First-principles data

Q: What does r2SCAN+rVV10 give for the reaction Zn(C2H5)2(g) + H* → ZnC2H5* + C2H6(g) (exchange with a surface group; the molecule's C atom bonds to the surface group's H atom, and the rest of the molecule stays on the surface) at a surface In atom on H-covered (0001) surface of InN (3/4 ML H, 1.30 nm² supercell)?
A: The zero-point vibrational contribution to ΔE_ads in the pre-reaction state is 0.02 eV and the ΔE_ZPE of the overall reaction, from separated reactants to separated products is 0.13 eV.

Q: What does r2SCAN+rVV10 give for the reaction H2O → OH* + H* (dissociative adsorption) on unpassivated MgO(100) surface (surface cell area 1.41 nm²)?
A: The zero-point vibrational contribution to ΔE_ads in the pre-reaction state is 0.09 eV.

Q: What does r2SCAN+rVV10 give for the etch step *GaCl + Cl2(g) → *GaCl-Cl + Cl (on 1 P), where Cl is shared with Ga (Cl2 splitting its Cl-Cl bond; once the site has reacted with 1 Cl2) on bare GaP(110) (1.25 nm² cell)?
A: The vibrational zero-point correction to ΔE_ads of the unreacted molecule is 0.02 eV and the zero-point energy difference, product minus isolated reactants is 0.03 eV.

Q: What does r2SCAN+rVV10 give for the reaction O-H* + Sn(iPr)(NMe2)3 → O-Sn(iPr)(NMe2)2* + HNMe2 (first ligand exchange) on hydroxylated α-Al2O3(0001) surface bearing 15.3 bridging OH per nm² (1.37 nm² surface cell)?
A: The ΔZPE_ads (pre-reaction state) is 0.00 eV and the zero-point contribution to the reaction energy, with reactants and products each at infinite separation is 0.02 eV.

Q: What does r2SCAN+rVV10 give for the etch step Cl2(g) → Cl (on 1 O and 2 Zr) + Cl (on 1 Zr) (Cl2 breaking its Cl-Cl bond) on bare monoclinic ZrO2(001) (1.07 nm² cell) (remark: the surface is metastable, as it has a lower form)?
A: The vibrational zero-point correction to ΔE_ads of the unreacted molecule is 0.02 eV.

Task: estimate the r2SCAN+rVV10 result for the reaction Cl(g) + H* → HCl(g) (abstraction by a radical) at a surface C atom on diamond(001)-(2×1):H (surface cell area 1.01 nm²).
Answer: zero-point vibrational contribution to ΔE_ads in the pre-reaction state -0.01 eV and ΔE_ZPE of the overall reaction, from separated reactants to separated products -0.16 eV

Task: estimate the r2SCAN+rVV10 result for the reaction C2H2(g) → C2H2* (addition to dangling bonds; one C atom bonds to each site) at two top atoms that face each other across a trough (bare Ge and bare Ge) on H-covered Ge(110) surface, apart from the reacting sites (surface cell area 1.36 nm²).
Answer: zero-point vibrational contribution to ΔE_ads in the pre-reaction state 0.03 eV and zero-point vibrational contribution to the energy of reaction, with the separated reactants as the zero of energy and the product as the final state 0.13 eV

Q: What does r2SCAN+rVV10 give for the etch step (*Si)2(*SiCl)SiCl + H(g) → (*Si)(*SiCl)SiHCl + *Si• (H• breaking the Si-Si back bond) on Si(100) 2×1 with both atoms of every dimer bearing one Cl (surface unit cell of 1.18 nm²)?
A: The change in zero-point energy on adsorption, before reaction is 0.03 eV and the difference in zero-point vibrational energy between the product and the separated reactants is 0.20 eV.

Q: What does r2SCAN+rVV10 give for the reaction InMe3 → InMe2* + Me* (dissociative adsorption) on (0001)-oriented Ru surface carrying 25% of a monolayer of O in hcp hollows with 2×2 ordering (surface cell area 1.01 nm²)?
A: The zero-point vibrational contribution to ΔE_ads in the pre-reaction state is -0.03 eV and the zero-point vibrational contribution to the energy of reaction, with the separated reactants as the zero of energy and the product as the final state is 0.04 eV.

Q: What does r2SCAN+rVV10 give for the etch step CF3I(g) → CF3 (near the surface, with no covalent bond to it) + I (on 2 Ni) (CF3I breaking its C-I bond) on clean NiO(100) slab (surface unit cell of 1.38 nm²) (remark: no Hubbard U)?
A: The change in zero-point energy on adsorption, before reaction is 0.01 eV.

Task: estimate the r2SCAN+rVV10 result for the ligand transfer F* + TiCl4 → Cl* + TiFCl3, which hands Cl to a top Hf atom (originally bonded to 6 F; already with 2 Cl in place of as many F) on HfF4(100) surface (surface unit cell of 1.52 nm²).
Answer: change in zero-point energy on adsorption, before reaction 0.03 eV

Q: What does r2SCAN+rVV10 give for the ligand transfer F* + TiCl4 → Cl* + TiFCl3, which hands Cl to a top Ga atom (originally bonded to 5 F) on GaF3 in amorphous form (surface unit cell of 1.39 nm²) (remark: a ligand has nearly transferred in the adsorbed state; one site of one small amorphous model)?
A: The change in zero-point energy on adsorption, before reaction is 0.04 eV.